Calculated properties

[r2SCAN meta-GGA] W (space group Im-3m), ordered alloy with Ni on 1 of 16 W sites, neutral W15Ni cell of symmetry Pm-3m, in tension along [100], other stresses relaxed: true tensile stress (at 1% tensile strain) = 3.62 GPa, true tensile stress (at 2.5% tensile strain) = 8.60 GPa, true tensile stress (at 5% tensile strain) = 15.9 GPa, true tensile stress (at 7.5% tensile strain) = 21.5 GPa, true tensile stress (at 10% tensile strain) = 24.7 GPa, true tensile stress (at 12.5% tensile strain) = 26.1 GPa
[r2SCAN on HSE06 geometries] BN (space group F-43m), Cr on B's site, charge 0, spin 3/2, about C2v symmetry, nucleus: N with 4 B at 1.53 to 1.57 Å, 3.99 Å from the atom with the most spin, mean of 2 alike (remark: in a test radical the isotropic part was over 25% off the all-electron value): isotropic ¹⁴N hyperfine coupling a = 2.44 MHz, axial ¹⁴N hyperfine coupling b (A∥ = a + 2b) = 0.28 MHz
[r2SCAN+rVV10] β-Si3N4(0001) with 6.0 NH2 and 6.0 NH per nm², reaction N-SiH2Me* + NH3 → N-SiHMe(NH2)* + H2 (co-reactant's ligand exchange; following N-H* + SiH3Me → N-SiH2Me* + H2; the grafted Si is bonded to one NH of the surface), 1.50 nm² cell (remark: so low a frequency is only rough): lower bound on the transition state's imaginary frequency = 108 cm-1
[RPBE on r2SCAN geometries] AlMo₃ (space group Pm3̄n, cubic), Cu diffusion by exchange with a vacancy, on Mo's site, paired with a vacancy of Mo (remark: the same calculation in r2SCAN missed its lab check; an upper bound): activation energy of diffusion at a fixed vacancy concentration = 2.26 eV